Calculated properties

The etch step (*Ge)Si(OH)3 + H2O(g) → *GeH + Si(OH)4(g) (H2O breaking the last Si-Ge back bond; once the site has reacted with 2 H2O) on hydrogen-passivated Si0.5Ge0.5(100)-2×1 surface with a single H bonded to every dimer atom (at the Si that starts bonded to O at 1.63, O at 1.64, O at 1.64 and Ge at 2.39 Å, whose 2.39 Å bond breaks, 1.22 nm² cell) was studied in r2SCAN+rVV10 (remark: may include the relief of strain in an etched pit; one random arrangement of the alloy), where its length of the new Ge-H bond in the product equals 1.53 Å. The etch step (*Ge)GeHCl2 + HF(g) → *GeH + GeHCl2F(g) (HF breaking the last Ge-Ge back bond) on Ge(111) with a single hydrogen atom chemisorbed on each first-layer germanium atom (1.25 nm² cell) was studied in r2SCAN+rVV10, where its length of the new Ge-H bond in the product equals 1.54 Å.